Computed values

With HSE, we obtain for Cd$_{4}$HgSSeTe$_{3}$ (space group #8) (remark: doubtful: it includes the strain energy of another functional's geometry) a Cd$_{5}$SSeTe$_{3}$–Hg$_{5}$SSeTe$_{3}$ mixing energy (Cm endmembers as reference) of -11.27 meV/atom.